{"compound": "GaN", "space_group": "F-43m", "system": "in tension along [110], other stresses relaxed", "method": "r²SCAN", "remark": "not checked against measurements", "engineering tensile strain at the peak stress [%]": 27.5}
{"compound": "α-aluminum(III) oxide", "system": "Mg-C pair (MgAl–CO), charge -1, spin 1, about C1 symmetry, nucleus: Al with 5 O at 1.85 to 2.00 Å and 1 C at 1.93 Å, 1.93 Å from the atom with the most spin", "method": "DD-PBE0 on HSE06 geometries", "quadrupole coupling eQVzz/h of ²⁷Al [MHz]": -10.1, "net spin on the atom (in its Voronoi cell) [electrons]": 0.051}
{"compound": "gaseous PH2(CF3)", "system": "name: (trifluoromethyl)phosphine", "method": "binary-encounter-Bethe (BEB) theory on G0W0 levels//ωB97X-D3(BJ)", "remark": "this method missed its lab check", "peak total electron-impact ionization cross section [Å²]": 8.80}
{"compound": "an O vacancy with added F near the interface of amorphous SiO2 on amorphous InGaZnO4", "system": "5.6 Å into the amorphous SiO2 from interface 1", "method": "r²SCAN", "remark": "one site in one model; a lower state of another sort isn't counted; not checked against measurements", "binding energy (positive if bound) relative to a free F atom (Fermi level at the VBM of amorphous InGaZnO4) [eV]": 4.64, "binding energy (positive if bound) relative to a free F atom (Fermi level at mid-gap of amorphous InGaZnO4) [eV]": 5.39, "binding energy (positive if bound) relative to a free F atom (Fermi level at the CBM of amorphous InGaZnO4) [eV]": 6.15}
{"compound": "aqueous half-reaction [Sn(C₆H₆O₇)(OH)₂(H₂O)₂] + 2 e⁻ ⇌ [Sn(C₆H₄O₇)(H₂O)]²⁻ + 3 H₂O", "system": "ligand, in any protonation state: citrate", "method": "PBE0-D3(BJ)/SMD//B3LYP-D4 with no outer waters and a literature proton hydration energy", "remark": "the same calculation in ωB97M-V/SMD missed its lab check; the method's mean absolute error on like measurements is 0.38 V", "standard reduction potential vs SHE [V]": 0.09}
{"compound": "single W adatom on a free-standing WSe₂ (2H) monolayer at 2% biaxial compression", "method": "r2SCAN+rVV10", "remark": "the same atoms are lower as another defect; such values missed their lab check", "transition level above valence band (+1/0) [eV]": 0.30, "transition level below conduction band (+1/0) [eV]": 1.46, "transition level relative to the vacuum level (+1/0) [eV]": -4.96, "transition level above valence band (0/-1) [eV]": 1.98, "transition level below conduction band (0/-1) [eV]": -0.21, "transition level relative to the vacuum level (0/-1) [eV]": -3.29}
{"compound": "β-gallium sesquioxide", "system": "vacancy-Ca pair (VO–CaGa), mean bond lengths 1.91 Å to the 3 Ga neighbours of the O site and 2.00 Å to the 6 O neighbours of the Ga site, net magnetization 0 μB at charge +1 and 1 μB at charge 0", "method": "r²SCAN", "remark": "one charge is never the lowest (negative U)", "mass-weighted displacement ΔQ between the charge states (+1/0) [amu^½ Å]": 10.03, "largest displacement of an atom between the charge states (+1/0) [Å]": 1.11}
{"compound": "Ir–cyclo[C(CHCH₃)CHCHCHCH] fragment on the Ir(111) surface carrying 3.9 preadsorbed N atoms per nm²", "system": "cell cross-section 1.03 nm^2", "method": "optB88-vdW//rev-vdW-DF2", "remark": "the same calculation in rev-vdW-DF2 missed its lab check on clean surfaces", "formation energy (against Ir(s), CH4(g) and H2(g)) [eV]": 6.91, "change in adsorption energy from the clean surface (positive if weaker) [eV]": 0.48}
{"compound": "bare rutile SnO2(110)", "system": "surface O atom (bonded to 2 Sn, and to Mo of the adsorbate; 0.2 Å above the adsorbate-free surface's top heavy atom) beside reacted MoF6 (split into F5Mo (on O and Sn) and F (on Sn)), coverage 0.78 per nm²", "method": "HSE06 ΔSCF on r2SCAN+rVV10 geometries", "remark": "its lab check passed, but had no case like this; other products may be lower; less sure, as electrons probably drifted into a level that the hole pulls down", "core-level O 1s binding energy (from the vacuum level of the adsorbate-free surface, calibrated to one measured line) [eV]": 538.49, "core-level O 1s binding-energy shift (relative to the substrate's own line) [eV]": 1.48}
{"compound": "the aqueous equilibrium [Au(H2O)2]⁺ + C10H12N2O8⁴⁻ ⇌ [Au(C10H13N2O8)(OH)]³⁻ + H2O", "system": "ligand, in any protonation state: ethylenediaminetetraacetate", "method": "ωB97M-V/SMD//B3LYP-D4 with no outer waters", "remark": "this method missed its lab check; the method's mean absolute error on like measurements is 9.3 log units", "log10 of the binding constant at 25 °C": 20.3, "standard Gibbs energy of reaction at 25 °C [kJ/mol]": -116.2}
{"compound": "bilayer of H-MoSTe (S-Mo-Te from the bottom) in AbA AcA stacking", "system": "atomic planes listed from the bottom, A/B/C for anions and a/b/c for cations", "method": "LDA", "remark": "not checked against measurements; rough, as the gap is nearly or fully closed", "energy relative to AbA BaB stacking [meV per unit cell]": 86.00, "interlayer spacing between the facing atomic planes [Å]": 3.780, "electrostatic potential step (vacuum above minus below) [mV]": 2594.4}
{"compound": "monoclinic hafnium(IV) oxide", "system": "Sn-Al pair (SnHf–AlHf), charge 0, spin 1/2, about C1 symmetry, nucleus: O with 1 Sn at 2.04 Å and 2 Hf at 2.07 to 2.17 Å, 2.77 Å from the atom with the most spin", "method": "r2SCAN on HSE06 geometries", "remark": "a lower, rearranged state exists; in a test radical the isotropic part was over 25% off the all-electron value", "isotropic ¹⁷O hyperfine coupling a [MHz]": -8.28, "axial ¹⁷O hyperfine coupling b (A∥ = a + 2b) [MHz]": -8.05}
{"compound": "Mo_3 cluster on the clean m-WO₃(001) surface", "system": "most favorable adsorption geometry found, cluster unreacted with the surface", "method": "rev-vdW-DF2", "remark": "the same calculation in r2SCAN+rVV10 missed its lab check; an atom lies within the surface; may include a change of the surface itself; includes a change of depth between the clusters; rests on an intact structure that is metastable against reacting with the surface; a cluster reacted with the surface in this method", "energy to detach one atom as an isolated adatom [eV]": -0.02}
{"compound": "initially clean asymmetric-dimer Ge(100)-p(2×2) with F added to a coverage of 6.3 × 10¹⁴ atoms/cm²", "system": "recoil ejection of F from the surface, T = 0 K, cell area A = 1.28 nm², outward recoil ⊥ surface, outermost F bound to 1 surface Ge", "method": "r2SCAN molecular dynamics", "remark": "this method missed its lab check on differences between elements' cohesive energies", "threshold recoil energy [eV]": 5.09, "ratio of the threshold recoil energy to the frozen-atom removal energy": 1.09}
{"compound": "amorphous In-Zn oxide (In:Zn = 2:1)", "system": "O atom (neighbours In at 2.04 Å (which has 5 O), In at 2.10 Å (5 O), In at 2.10 Å (5 O); 3.03 Å from the defect) at an O vacancy (charge +2; the missing O was bonded to 4 In and 1 Zn; nearest metals Zn at 2.3 Å, In at 2.4 Å, In at 2.4 Å, In at 2.5 Å and In at 2.8 Å), 1 eV broadening, energy scale calibrated to ZnO's measured peak", "method": "LAK with a full core hole on r2SCAN geometries", "remark": "not checked against measurements; a learned potential made the glass; includes a lasting rearrangement of the glass", "peak cross-section of the O K-edge absorption (1st of 4 peaks) [Mb]": 0.93, "peak cross-section of the O K-edge absorption (2nd of 4 peaks) [Mb]": 0.63, "peak cross-section of the O K-edge absorption (3rd of 4 peaks) [Mb]": 0.72, "peak cross-section of the O K-edge absorption (4th of 4 peaks) [Mb]": 0.31}
{"compound": "amorphous-phase Nb₂O₅", "system": "one N2 molecule, at one cell's bottleneck, in a ring of 6 Nb and 6 O atoms, centred 2.14 Å from the nearest atom of the undisturbed glass, closest contact N to O 2.55 Å, at the transition state", "method": "r2SCAN+rVV10", "remark": "a learned potential made the glass; bonds of the glass change", "Bader charge of the molecule [e]": -0.03, "bond length in the molecule [Å]": 1.114, "largest displacement of an atom of the glass [Å]": 0.76, "strain energy of the glass [eV]": 0.28}
{"compound": "Si4O5N2 on Si(001)", "system": "N atom (bonded to 3 Si at 1.69 to 1.75 Å; 4.0 Å from the defect's centre; 0.4 Å into the amorphous Si4O5N2 from the interface) at a regular Si-Si bond with added 2 H (charge 0; 1.0 Å into the Si from the interface) in a stack", "method": "HSE06 ΔSCF", "remark": "atoms' shifts narrowly missed their lab check; one small model of the interface; a bond of the stack has broken", "core-level N 1s binding-energy shift (relative to the same atom without the defect) [eV]": -0.03}
{"compound": "In-Ga-Zn oxide (amorphous, 10:1:1 metal atomic ratio)", "system": "O atom (bonded to 2 In, 1 Ga and 1 Zn; 2.52 Å from the defect) at interstitial H (charge -1; as H on metal; nearest metals In at 1.9 Å, In at 2.2 Å, Ga at 2.9 Å, Zn at 2.9 Å and In at 3.1 Å)", "method": "HSE06 on r2SCAN geometries", "remark": "such values missed their lab check; a learned potential made the glass; usually not the lowest form at this charge", "quadrupole coupling C_Q of ¹⁷O [MHz]": 2.90}
{"compound": "atomic N adsorbed on fluorinated hexagonal La2O3(0001), with 15.0 F per nm²", "system": "at an adsorbate coverage of 0.83 per square nanometre", "method": "ωB97M-V//r2SCAN+rVV10", "remark": "not checked against measurements; one of several forms of this termination; the surface is metastable, as it has a lower form; a bond of the surface opens", "adsorption energy (negative if bound) [eV]": -1.86, "adsorption energy (against half a free N2 molecule) [eV]": 3.15}
{"compound": "Ni(EtCp)2 adsorbed on Al/Ni-terminated NiAl(110) precovered with 4.9 C2H5 per nm²", "system": "cell cross-section 1.64 nm^2", "method": "rev-vdW-DF2", "longest C-C bond length within the adsorbate [Å]": 1.53, "longest Ni-C bond length within the adsorbate [Å]": 2.17}
{"compound": "monoclinic HfO₂ (P21/c) with Sr on 3.12% of its metal sites, 1.56% of its O sites vacant as charge compensation and an extra 1.56% vacant without it", "system": "zero stress, one Hf₃₁SrO₆₂ special quasirandom structure (SQS)", "method": "HSE06", "remark": "not checked against measurements", "mean static permittivity (at fixed strain)": 17.2, "mean optical permittivity": 4.36, "lowest principal static permittivity (at fixed strain)": 14.6, "middle principal static permittivity (at fixed strain)": 17.9, "highest principal static permittivity (at fixed strain)": 19.1}
{"compound": "amorphous Ga-Zn mixed oxide with a molar Ga-to-Zn ratio of 2:1", "system": "O atom (bonded to 2 Ga and 1 Zn; 3.63 Å from the defect) at an O vacancy (charge 0; the missing O was bonded to 2 Ga and 1 Zn; nearest metals Ga at 1.5 Å, Ga at 1.7 Å, Zn at 2.6 Å, Zn at 3.2 Å and Ga at 3.6 Å)", "method": "LAK on r2SCAN geometries", "remark": "such values missed their lab check; a learned potential made the glass", "quadrupole coupling C_Q of ¹⁷O [MHz]": 5.29}
{"compound": "Rh(acac)(CO)₂(ads) → Rh(CH₃C(O)CHC(CH₂)O)(CO)₂(ads) + H(ads) on Rh(111) at a preadsorbed C₂H₅ coverage of 5.1 nm⁻²", "system": "1.57 nm² cell, acac: acetylacetonate", "method": "harmonic transition-state theory on RPBE//rev-vdW-DF2", "remark": "the barrier may be too high, as the path starts above the reactants' lowest state; may be too fast, as any rise to the separated fragments isn't counted", "log10 of the reaction probability per collision from the gas (300 °C, if the layer doesn't block it)": -46.4}
{"compound": "La-doped, O-deficient tetragonal Hf₀.₂₅Zr₀.₇₅O₂ (P42/nmc) with La on 6.25% of cation sites and compensating vacancies on 1.56% of O sites", "system": "zero stress, one Zr₂₃Hf₇La₂O₆₃ special quasirandom structure (SQS)", "method": "LDA", "remark": "not checked against measurements", "shortest edge of the pseudocubic cell [Å]": 5.062, "middle edge of the pseudocubic cell [Å]": 5.067, "longest edge of the pseudocubic cell [Å]": 5.131}
{"compound": "clean Al(100) + 12.6 F/nm²", "system": "recoil ejection of Al from the surface, kick along the outward normal to the Al atom, which has 6 Al-F and 2 Al-Al bonds to the surface and lies 1.16 Å below the highest atom, 1.27 nm² cell at 0 K", "method": "r²SCAN", "remark": "this method missed its lab check on differences between elements' cohesive energies", "frozen-atom removal energy (to take neutral Al far away with every atom frozen) [eV]": 12.72}
{"compound": "amorphous In-Ga-Zn oxide (In:Ga:Zn = 2:3:1)", "system": "Ga atom (neighbours O at 1.84, 1.85 and 1.85 Å; H at 1.61 Å; nearest metal Ga at 3.08 Å; 1.61 Å from the defect) at an O vacancy holding two H (charge 0; as two H on metals; the missing O was bonded to 1 In and 2 Ga; nearest metals Ga at 1.8 Å, In at 2.2 Å, Ga at 2.4 Å, Ga at 3.4 Å and Ga at 3.8 Å)", "method": "r2SCAN ΔSCF", "remark": "not checked against measurements; a learned potential made the glass", "core-level Ga 2p binding-energy shift (relative to its element's mean in the defect-free film) [eV]": -0.19}
{"compound": "hydroxylated bixbyite Y2O3(111), with 3.1 bridging OH per nm²", "system": "C atom (in C2H3O2; bonded to 2 O and C) of reacted acetic acid (split into C2H3O2 (on Y) and H (on O)), coverage 0.52 per nm²", "method": "r2SCAN ΔSCF on r2SCAN+rVV10 geometries", "remark": "not checked against measurements; other products may be lower; less sure, as electrons probably drifted into a level that the hole pulls down", "core-level C 1s binding-energy shift (relative to C bonded to 2 O and C in gaseous AcOH) [eV]": -2.54, "final-state (screening) part of the C 1s shift (relative to C bonded to 2 O and C in gaseous AcOH) [eV]": -1.93}
{"compound": "AlN in the wurtzite structure with 25% Mg and 25% Hf cation substitution in the form of all-dopant cation columns along the c direction", "system": "relaxed lattice, Al₂₄Mg₁₂Hf₁₂N₄₈ simulation cell", "method": "r²SCAN", "remark": "not checked against measurements", "lattice constant a [Å]": 3.326, "lattice constant c [Å]": 4.973}
{"compound": "Ru (elemental ruthenium)", "space_group": "P6₃/mmc, No. 194", "system": "migration of the Ar interstitial, along the fastest diffusion direction, in the (001) plane", "method": "PBEsol + harmonic transition-state theory on rescaled r2SCAN geometries and vibrations", "remark": "not checked against measurements; the small cell strains the interstitial, raising its energy; the small cell strains the saddle, raising its energy; most of the impurity would be trapped at vacancies, so a measured diffusivity would be lower", "log10 of the diffusivity in m²/s (100 °C)": -18.6, "log10 of the diffusivity in m²/s (400 °C)": -13.2, "log10 of the diffusivity in m²/s (800 °C)": -10.7, "activation energy of diffusion (Arrhenius slope at 400 °C) [eV]": 0.90, "log10 of the diffusion prefactor D0 in m²/s (400 °C)": -6.4}
{"compound": "tetragonal (P42/nmc) HfO2 with Al on 3.12% of the cation sites, Sc on 3.12% of the cation sites and compensating vacancies on 1.56% of the O sites", "system": "stress-free, one quasi-random Hf30AlScO63 cell", "method": "r2SCAN+rVV10", "remark": "this method missed its lab check; the tetragonal cell is distorted, and is tetragonal only on average", "mean static permittivity (at fixed strain)": 30.5, "lowest principal static permittivity (at fixed strain)": 19.8, "middle principal static permittivity (at fixed strain)": 31.8, "highest principal static permittivity (at fixed strain)": 40.0}
{"compound": "the intermediate in the aqueous cleavage of the Si-O bond of Si(OH)3-OGe(OH)3 (a cluster model of SiGe's oxide) by F⁻ with NH4⁺", "system": "3 further explicit waters, etchant at 1 mol/L, its parts already together, associative path; at this point: adduct", "method": "ωB97M-V/SMD//B3LYP-D4", "Si-O Wiberg bond order (bond to the leaving group)": 0.54, "intrinsic atomic orbital charge on the central Si [e]": 1.91, "intrinsic atomic orbital charge on the leaving O [e]": -0.98, "Si-F Wiberg bond order (new bond)": 0.48}
{"compound": "amorphous Ga-Zn mixed oxide with a molar Ga-to-Zn ratio of 1:1", "system": "O atom (bonded to 4 Zn at 1.88 to 2.02 Å), pristine, quenched model 5", "method": "r2SCAN with semicore states", "remark": "such values missed their lab check; a learned potential made the glass", "quadrupole coupling C_Q of ¹⁷O [MHz]": 3.47}